Ni5Pt (space group Cm) | DFT (r2SCAN) | average Ni Bader charge: 0.11 e | average Pt Bader charge: -0.55 e
Y2SnS4 (space group C2/m) | r²SCAN+rVV10 | average Y Bader charge: 2.02 e | average Sn Bader charge: 1.14 e | average S Bader charge: -1.30 e
Sr2NbWN5 (space group Cmc21) | DFT (r2SCAN) | average Sr Bader charge: 1.54 e | average Nb Bader charge: 2.27 e | average W Bader charge: 2.38 e | average N Bader charge: -1.54 e
Ti6NbCo5 (space group Immm) | DFT (r2SCAN) | average Ti Bader charge: 1.22 e | average Nb Bader charge: -0.65 e | average Co Bader charge: -1.33 e
Ca8AgAl2 (space group Immm) | DFT (r2SCAN) | average Ca Bader charge: 1.12 e | average Ag Bader charge: -2.72 e | average Al Bader charge: -3.13 e
Yb2FeSbO7 (space group Imma) | r²SCAN+U | average Yb Bader charge: 2.17 e | average Fe Bader charge: 1.96 e | average Sb Bader charge: 3.08 e | average O Bader charge: -1.34 e
Rb3La2AcSe6 (space group C2/m) | r²SCAN+rVV10 | average Rb Bader charge: 0.79 e | average La Bader charge: 1.86 e | average Ac Bader charge: 2.00 e | average Se Bader charge: -1.35 e
HgAsP (space group P-1) | r²SCAN+rVV10 | average Hg Bader charge: 0.05 e | average As Bader charge: 0.12 e | average P Bader charge: -0.16 e